Computed values

According to DD-PBE0 on HSE06 geometries, titanium-site nickel ($\mathrm{Ni_{Ti}}$) in tetragonal strontium titanium trioxide (charge -1, spin 1/2, about C1 symmetry, nucleus: O with 1 Ti at 1.84 Å, 1 Ni at 2.05 Å and 4 Sr at 2.66 to 2.76 Å, 2.05 Å from the atom with the most spin, mean of 2 alike) (remark: some of the distortion may be the host's own) has a ¹⁷O isotropic hyperfine coupling constant of -64.5 MHz, an electron–nuclear dipolar coupling constant T for ¹⁷O (A∥ = A$_{iso}$ + 2T) of -12.5 MHz, a ¹⁷O C$_{Q}$ of -1.58 MHz and a spin-up minus spin-down electron count in the atom's Voronoi cell of 0.072 electrons.
At the PBE0-D3(BJ)/SMD//B3LYP-D4 with no outer waters level, the aqueous conversion of [Zr(C8H4O4)(OH)2(H2O)3] (capped octahedral, singlet, ligand bound by 2 carboxyl O) to [Zr(C8H4O4)(OH)2(H2O)2] (octahedral, singlet, ligand bound by 2 carboxyl O) (balanced by liquid water; ligand, in any protonation state: phthalate) (remark: not checked against measurements) shows a standard Gibbs energy change (ΔG°, 25 °C) of -11.7 kJ/mol.
According to r²SCAN+rVV10//rev-vdW-DF2, the reaction Hf(cyclo[CCHCHCHCH])(Cp)* → Hf(Cp)* + cyclo[CCHCHCHCH]* on Si-terminated HfSi(210) (axes b < c < a) (remark: this method puts whole depositions too far uphill) has a reaction energy for separately adsorbed reactants and products of 0.43 eV.
According to r²SCAN on HSE06 geometries, a defect pair of oxygen-site nitrogen and magnesium-site titanium ($\mathrm{N_{O}}$–$\mathrm{Ti_{Mg}}$) in MgO (magnesium monoxide) (charge 0, spin 1/2, about C4v symmetry, nucleus: Ti with 1 N at 1.89 Å and 5 O at 2.13 to 2.20 Å, part of the defect and with the most spin) (remark: transition-metal guests' couplings missed their lab check; much of the isotropic part may be the PAW potential's error; the orbital term is left out, and may be large; in a test radical the isotropic part was over 25% off the all-electron value) has an A$_{iso}$(⁴⁷Ti) of 33.5 MHz.
According to harmonic transition-state theory on RPBE//rev-vdW-DF2, the reaction SiH2I2* → SiH2I* + I* on Ru/Si-terminated CsCl-type RuSi(110) precovered with 7.2 Cl per nm² (0.97 nm² cell) (remark: the layer rearranges into a higher form than its reference, and a lower one may exist; the surface itself rearranges; only an estimate, as no saddle converged) has a log10 of the reverse rate constant in s⁻¹ at 300 °C, per site at unit coverages of 5.1.
At the HSE level, zirconium-site nickel ($\mathrm{Ni_{Zr}}$) in monoclinic zirconium(IV) oxide (P2$_{1}$/c) (charge -2, spin 1, about C1 symmetry, nucleus: O with 2 Zr at 1.97 to 2.09 Å and 1 Ni at 1.98 Å, 1.98 Å from the atom with the most spin) shows a principal component of A(¹⁷O) with the smallest absolute value of -18.5 MHz, an oxygen-17 hyperfine interaction tensor eigenvalue with the middle absolute value of -18.8 MHz, a principal component of A(¹⁷O) with the largest absolute value of -32.8 MHz and a core spin-polarisation contribution to A$_{iso}$(¹⁷O) of 2.93 MHz.
According to r²SCAN, a defect pair of hafnium-site tin and hafnium-site yttrium ($\mathrm{Sn_{Hf}}$–$\mathrm{Y_{Hf}}$) in baddeleyite-type hafnium(IV) oxide (charge -1, atom: Y with 7 O at 2.17 to 2.37 Å, part of the defect) has a net Bader charge on Y in the ground state of 2.23 e.
At the r²SCAN+rVV10 level, the Ag(111) surface carrying 10.4 adsorbed hydrogen atoms per nm², with no termination before adsorption (0.86 nm² supercell) shows a mean net atomic charge (Bader) before modification, surface Ag that gains 2 added H neighbours of -0.02 e, a q_Ag from Bader analysis, averaged over surface Ag with 2 bonded added H, after modification of 0.16 e, an average initial length of the Ag–Ag back bonds left unbroken by the modification, for surface Ag atoms that bond to 2 added H of 2.881 Å and a mean Ag–Ag back-bond length after modification, intact back bonds of surface Ag bonded to 2 added H of 2.891 Å.
According to HSE06-D3(BJ)//r²SCAN+rVV10, the reaction O-H* + Sn(hmds)2 → O-Sn(hmds)* + SiMe3(NHSiMe3) (first ligand exchange; hmds = bis(trimethylsilyl)amido) on hydroxylated rutile SnO2(110), with 4.7 terminal OH and 4.7 bridging OH per nm² (1.29 nm² cell) (remark: r2SCAN+rVV10 missed its lab check on barriers; crowded by its periodic images; other bonds change too; sensitive to the slab's thickness) has an activation energy from the adsorbed state of 0.45 eV, a transition-state energy relative to the separated reactants of -0.89 eV and an E$_{b}$,rev referenced to the adsorbed products of 1.09 eV.
According to HSE06 ΔSCF on r²SCAN+rVV10 geometries, a surface O atom (bonded to Ga, and to Zr of the adsorbate; 0.4 Å below the adsorbate-free surface's top heavy atom) beside the adsorbed product of the step O-H* + O-Zr(NEtMe)3* → (O)2Zr(NEtMe)2* + HNEtMe (earlier: Zr(NEtMe)4 binds at O-H and loses NEtMe as HNEtMe) on amorphous InGaZnO4 with 6.9 OH per nm² (coverage 0.86 per nm²) (remark: its lab check passed, but had no case like this; one small patch, and a learned potential made the glass; the surface is metastable, as it has a lower form; the product may have lower forms) has a BE(O 1s) relative to E$_{vac}$ of the surface prior to adsorption (single-line experimental calibration) of 534.52 eV and a ΔBE(O 1s) vs. the substrate peak of -0.01 eV.
According to RPBE//rev-vdW-DF2, SiH$_{2}$OC(CH$_{3}$)(CHC(CH$_{3}$)(O))(ads) on Ir(100) (remark: the same calculation in rev-vdW-DF2 missed its lab check) has a formation energy ΔE$_{f}$ with respect to gaseous CH$_{4}$, H$_{2}$O, SiH$_{4}$ and H$_{2}$ of 4.77 eV.
At the r²SCAN level, a defect pair of aluminum-site hafnium and hydrogen in an interstitial position ($\mathrm{Hf_{Al}}$–$\mathrm{H_{i}}$) in α-aluminum(III) oxide (R$\bar{3}$c) (q = -2) (remark: such values missed their lab check) shows an initial-state shift in O 1s core-electron binding energy (ΔCEBE) from its perfect-crystal value, for a single atom 3.1 Å from the defect center of -0.52 eV, an initial-state shift in O 1s core-electron binding energy (ΔCEBE) from its perfect-crystal value, for a single atom 3.5 Å from the defect center of -1.08 eV and an initial-state shift in O 1s core-electron binding energy (ΔCEBE) from its perfect-crystal value, for a single atom 4.9 Å from the defect center of -1.18 eV.
At the B3LYP-D4/C-PCM level, the breaking of the Sc-O bond in a cluster model of Sc$_{2}$O$_{3}$, Sc(OH)F(H$_{2}$O)-OSc(OH)$_{2}$(H$_{2}$O), by aqueous H$_{2}$O$_{2}$ along a pathway that preserves the latter's O-O bond (3 additional explicit water molecules, 1 M etchant, pathway in which the metal first binds the incoming group) (remark: this method missed its lab check; the metal has fewer neighbors than in many solids, so may react far more easily than its film; the metal may hold too few waters; ωB97M-V's barriers on metals are below measured ones; forms with a further bridge, which can be much lower, were left out) shows a Gibbs free energy increase at 25 °C between the two points that define the ωB97M-V barrier of 42.6 kJ/mol.
According to r²SCAN+rVV10, the etch step F2(g) → F (on a further Ge and a further Si) + F (on the site's neighbour Si), with the surface's Ge-Si parted (the first reaction of F2 near the Ge-Si dimer bond of (*Ge)(*Si)(*SiF)GeF) on dimerized Si$_{0.5}$Ge$_{0.5}$(100)-(2×1) with all dimer atoms singly capped by fluorine (at a site with one Ge that starts bonded to F at 1.75, Si at 2.40, Si at 2.47 and Ge at 2.44 Å, 1.22 nm² cell) (remark: not checked against measurements; one random arrangement of the alloy) has an initial-state adsorption energy E$_{ad}$ (negative for binding) of -0.23 eV and a reaction energy from separated reactants to product of -6.71 eV.
According to r²SCAN+rVV10, a neutral Te atom on Si's site in H/Si(001)-(2×1) with ε∥ = +1.5% (2.44 nm² supercell) (remark: this method missed its lab check; includes a rearrangement of the surface) has a segregation energy from the ninth to the third atomic layer (under a dimer row), negative if favourable of -0.10 eV.
According to PW6B95-D3(BJ)//ωB97X-D3(BJ), the IrCl(CO)$_{3}$···(CH$_{3}$)$_{3}$CNH$_{2}$ reactant complex on the gas-phase protonolysis pathway to Ir((CH$_{3}$)$_{3}$CNH)(CO)$_{3}$ + HCl (singlet state) (remark: not checked against measurements) has an enthalpy at 298 K with respect to the infinitely separated reactants of -29.3 kJ/mol.